Simulation summary

HSE12s gives InGa2Al3Sb4P2 (space group P1) (remark: doubtful: it includes the strain energy of another functional's geometry) an energy of mixing ΔE_mix (reference states: InGa2Al3Sb6 and InGa2Al3P6, both in space group R3) of 45.94 meV/atom.